Simulation summary

TiTaCN (P4/mmm, No. 123) by revPBE => near-Fermi-level density of states (DOS, window half-width ≈ 0.2 eV) 0.354 states/eV per atom, mean Fermi velocity ⟨v$_{F}$⟩ 7.760 10⁵ m/s
Ag$_{3}$Zn (Pm$\bar{3}$m, No. 221) by GGA-PBE => near-Fermi-level density of states (DOS, window half-width ≈ 0.2 eV) 0.276 states/eV per atom, mean Fermi velocity ⟨v$_{F}$⟩ 12.38 10⁵ m/s
ScBN2 (P-6m2), on the lattice of AlBN2 by vdW-DF-C09 => near-Fermi-level density of states (DOS, window half-width ≈ 0.2 eV) 0.446 states/eV per atom, mean Fermi velocity ⟨v$_{F}$⟩ 2.473 10⁵ m/s
InBAs2 (R3m) by LDA => near-Fermi-level density of states (DOS, window half-width ≈ 0.2 eV) 0.131 states/eV per atom
RuAg (P$\bar{6}$m2, No. 187) by GGA-PBE => near-Fermi-level density of states (DOS, window half-width ≈ 0.2 eV) 1.262 states/eV per atom, spin polarisation in the vicinity of the Fermi level 6.13 %
NbRe$_{2}$ (P$\bar{3}$m1, No. 164) by r²SCAN => near-Fermi-level density of states (DOS, window half-width ≈ 0.2 eV) 0.776 states/eV per atom, mean Fermi velocity ⟨v$_{F}$⟩ 5.409 10⁵ m/s
ordered VS$_{0.5}$Se$_{1.5}$ (P3m1, No. 156) by r²SCAN => near-Fermi-level density of states (DOS, window half-width ≈ 0.2 eV) 0.205 states/eV per atom, spin polarisation in the vicinity of the Fermi level -42.83 %, highest spin moment of any atom 0.975 μ_B
Ta$_{2}$Nb$_{2}$OSe$_{7}$, nanosheet by LDA => near-Fermi-level density of states (DOS, window half-width ≈ 0.2 eV) 0.466 states/eV per atom
Ni$_{2}$AgSn$_{2}$ (P3m1, No. 156) by GGA-PBE => near-Fermi-level density of states (DOS, window half-width ≈ 0.2 eV) 0.389 states/eV per atom
GaCoO3 (Pm-3m) by LDA => near-Fermi-level density of states (DOS, window half-width ≈ 0.2 eV) 0.705 states/eV per atom, spin polarisation in the vicinity of the Fermi level -61.56 %
VWN$_{2}$ (R$\bar{3}$m, No. 166) by LDA (remark: doubtful) => near-Fermi-level density of states (DOS, window half-width ≈ 0.2 eV) 0.794 states/eV per atom, mean Fermi velocity ⟨v$_{F}$⟩ 3.622 10⁵ m/s
aluminum (I$\bar{4}$3d, No. 220) by r²SCAN (remark: doubtful) => near-Fermi-level density of states (DOS, window half-width ≈ 0.2 eV) 0.372 states/eV per atom
TiTaRu$_{2}$ (Fm$\bar{3}$m, No. 225) by GGA-PBEsol (remark: doubtful) => near-Fermi-level density of states (DOS, window half-width ≈ 0.2 eV) 0.801 states/eV per atom
white tin (tin), at a pressure of 3 GPa by r²SCAN => near-Fermi-level density of states (DOS, window half-width ≈ 0.2 eV) 0.417 states/eV per atom, mean Fermi velocity ⟨v$_{F}$⟩ 13.86 10⁵ m/s, ħω_p (directional average) 9.328 eV, in-plane Drude plasma frequency 9.521 eV, c-axis unscreened plasma energy 8.931 eV, ⟨ρλ⟩ (orientational average) 8.446 10⁻¹⁶ Ω m²
Ag$_{3}$In$_{4}$Sb (Pm, No. 6), shear strain of +2.25% between the [100] and [010] directions by GGA-PBE => near-Fermi-level density of states (DOS, window half-width ≈ 0.2 eV) 0.362 states/eV per atom
Au$_{3}$InSb (P2/m, No. 10) by vdW-DF-cx => near-Fermi-level density of states (DOS, window half-width ≈ 0.2 eV) 0.354 states/eV per atom
Nb$_{2}$ReMoS$_{8}$, nanosheet by LDA => near-Fermi-level density of states (DOS, window half-width ≈ 0.2 eV) 0.312 states/eV per atom
RuCrCN (P-6m2) by GGA-PBEsol => near-Fermi-level density of states (DOS, window half-width ≈ 0.2 eV) 0.619 states/eV per atom
ordered Cs$_{0.75}$Rb$_{0.25}$ (Fm$\bar{3}$m, No. 225), (111)-plane biaxial strain: -1% by GGA-PBE => near-Fermi-level density of states (DOS, window half-width ≈ 0.2 eV) 1.081 states/eV per atom, mean Fermi velocity ⟨v$_{F}$⟩ 4.498 10⁵ m/s
ordered In$_{0.5}$Ga$_{0.5}$P (P4/mmm, No. 123) by r²SCAN => near-Fermi-level density of states (DOS, window half-width ≈ 0.2 eV) 0.312 states/eV per atom
ordered Sr$_{0.5}$Ca$_{0.5}$Ni$_{2}$As$_{2}$ (C2/m, No. 12), [100] axis strained uniaxially by +1% by GGA-PBEsol => near-Fermi-level density of states (DOS, window half-width ≈ 0.2 eV) 0.521 states/eV per atom, strain energy E$_{s}$ 0.542 meV atom⁻¹, uniaxial tensile stress (negative in compression) 0.992 GPa
Mg$_{3}$Al (Pm$\bar{3}$m, No. 221) by PW91 => near-Fermi-level density of states (DOS, window half-width ≈ 0.2 eV) 0.371 states/eV per atom, mean Fermi velocity ⟨v$_{F}$⟩ 10.93 10⁵ m/s
palladium ditelluride (P$\bar{3}$m1, No. 164) by LAK => near-Fermi-level density of states (DOS, window half-width ≈ 0.2 eV) 0.450 states/eV per atom, mean Fermi velocity ⟨v$_{F}$⟩ 5.677 10⁵ m/s
TaHfC$_{2}$ (P$\bar{3}$m1, No. 164) by revTPSS => near-Fermi-level density of states (DOS, window half-width ≈ 0.2 eV) 0.288 states/eV per atom, mean Fermi velocity ⟨v$_{F}$⟩ 6.007 10⁵ m/s